DFT results

formula; symmetry; functional; average volume per atom [Å^3/atom]
hexagonal ZrPd2Ga; #194; r2SCAN; 17.1